DFT results

Calculations on ZnGeP<sub>2</sub>S<sub>6</sub> [R3, #146] with r²SCAN yield a density of 2.95 g/cm3, a ΔE vs. competing phases of 49 meV/atom and a cohesion energy of 3.36 eV per atom.

With r²SCAN, we obtain for Li2BaSiS4 [I-42m] a density of 2.90 g/cm3, a ΔE vs. competing phases of -9 meV/atom and a cohesion energy of 4.31 eV per atom.